Computed values

crystal, symmetry, case, method, remark, result
amorphous In-Ga oxide (In:Ga = 2:1), -, "O atom (bonded to 4 In; 2.77 Å from the defect) at interstitial H (charge -1; as H on metal; nearest metals In at 1.8 Å, In at 1.8 Å, Ga at 3.0 Å, Ga at 3.1 Å and In at 3.3 Å)", HSE06 on r2SCAN geometries, such values missed their lab check; a learned potential made the glass; usually not the lowest form at this charge, quadrupole coupling C_Q of ¹⁷O 3.20 MHz
NF3 on fluorinated anatase TiO2(101) (5.2 terminal and 5.2 bridging F per nm²), -, associative (non-dissociative) adsorption at 0.86 nm⁻², ωB97M-V//r2SCAN+rVV10, not checked against measurements, adsorption energy (negative if bound) -0.21 eV
reaction Hf(NH3)CpCl* → Hf(NH3)(Cp)* + Cl* on Hf/N-terminated HfN(100), -, -, harmonic transition-state theory on rev-vdW-DF2, this method missed its lab check on barriers; a lower minimum than the products' lies just after the saddle, "log10 of the backward rate constant in s⁻¹ (300 °C, per site at unit coverages) 10.2"
hydrogen interstitial near the interface between orthorhombic HfO2(100) and amorphous SiO2, -, "on the a-SiO2 side, 0.9 Å from interface 1, bonds: 1 O at charge +1, 1 Si at charge -1", hybrid DFT (HSE06), one site in one model, "net spin moment (charge state -1) 0.00 μB; length of the H atom's shortest bond, to Si (charge state -1) 1.480 Å; intrinsic atomic orbital (IAO) charge of the H atom (charge state -1) -0.16 e"
α-cristobalite SiO2(101) with 4.9 single silanols per nm², -, "band of the C-C stretch of CH3 bonded to C (mixed with the skeletal bend at C bonded to three C and Hf; 2 modes per cell) at the reacting site after the step O-H* + Hf(MeCp)2Me(OMe) → O-Hf(MeCp)2Me* + MeOH, 1.6 nm² cell", r2SCAN+rVV10, the product may have lower forms, mean length of the stretching bonds 1.496 Å; Cartesian force constant between the bond's two atoms (along the bond) 21.7 eV/Å²; share of the named motion in the band 41 %
reaction H2* → 2 H* on Si-terminated MnP-type RhSi(011) (axes b < a < c) precovered with 15.2 H per nm², -, surface cell area 1.58 nm², r2SCAN+rVV10//rev-vdW-DF2, not checked against measurements, reaction energy (each species adsorbed separately) 0.08 eV
TaSi2, P6222, Cr_{Si}, DFT (r2SCAN), not checked against measurements, solution energy (against bulk Cr and bulk Si) 1.56 eV
clean (110) surface of InP, -, "surface In atom (bonded to 3 P, and to C of the adsorbate; level with the adsorbate-free surface's top heavy atom) beside the adsorbed product of the step InMe3 → InMe2* + Me*, θ = 0.68 nm⁻²", PBEsol ΔSCF on r2SCAN+rVV10 geometries, "its lab check passed, but had no case like this; the product may have lower forms", core-level In 3d5/2 binding-energy shift (relative to the substrate's own line) -0.34 eV
non-crystalline In-Ga oxide of metal composition In:Ga = 1:2, -, "O atom (bonded to 1 In and 2 Ga; 2.50 Å from the defect) at an O vacancy (charge +2; the missing O was bonded to 1 In and 3 Ga; nearest metals Ga at 1.8 Å, Ga at 2.3 Å, In at 2.8 Å, Ga at 3.2 Å and Ga at 3.5 Å)", LAK on r2SCAN geometries, such values missed their lab check; a learned potential made the glass, quadrupole coupling C_Q of ¹⁷O 3.94 MHz
SiCl4 adsorbed on Si-terminated C54-TiSi2(111) precovered with 3.3 (Cp) per nm², -, 1.82 nm² cell, r2SCAN+rVV10//rev-vdW-DF2, the same calculation in rev-vdW-DF2 missed its lab check on clean surfaces, adsorption energy (negative if bound) -0.44 eV
gaseous aluminium trichloride dimer (Al2Cl6), -, "Cl atom (bonded to 2 Al; one of 2 alike), isolated molecular species", all-electron r2SCAN ΔSCF on r2SCAN+rVV10 geometries, "its lab check passed, but lacked some of these elements", core-level Cl 2p3/2 binding-energy shift (relative to Cl bonded to H in gaseous HCl) 0.17 eV
interstitial Co in a-SiCN:H with 21 at.% H, -, "charge state -1, ground-state site in each structural model, averaged over models", DFT (r2SCAN), this method missed its lab check; the glass is a bond-switching model; the guest binds to a flaw of the glass in some cells, distance from Co to its nearest atom 1.69 Å
non-crystalline In-Zn oxide of metal composition In:Zn = 1:1, -, "O atom (bonded to 4 In at 2.09 to 2.29 Å), quenched sample no. 5, free of defects", DFT (r2SCAN), "such values missed their lab check; a learned potential made the glass; the sign means little, as η is near 1", quadrupole coupling C_Q of ¹⁷O -2.74 MHz; field-gradient asymmetry η 0.91
InGaZnO4 (R3m) with V on 11.1% of the Ga sites (1.4×10²¹ cm⁻³), -, "crystal with Ga and Zn in separate layers, periodic array of neutral dopants, at the undoped r2SCAN lattice, site symmetry m, no spin-orbit coupling", LAK on r2SCAN geometries, "not checked against measurements; another form is close in energy, and other methods may prefer it; one dopant per cell can't show mixed charge states", number of free carriers per dopant in the host's bands 0.00
bare Co(0001), -, "C atom (bonded to O and W; one of 3 alike) of intact adsorbed W(CO)6, coverage 1.19 per nm²", PBEsol ΔSCF on r2SCAN+rVV10 geometries, "its lab check passed, but had no case like this; at best metastable, as a reacted form is lower", "core-level C 1s binding energy (from the Fermi level, calibrated to one measured line) 285.78 eV"
an intermediate of the gas-phase ligand exchange NbI5 + TiCl4 → NbClI4 + TiCl3I, -, "singlet, with both the old and the new bonds", PBE0-D3(BJ)//ωB97X-D3(BJ), not checked against measurements, enthalpy at 298 K relative to the separated reactants -25.5 kJ/mol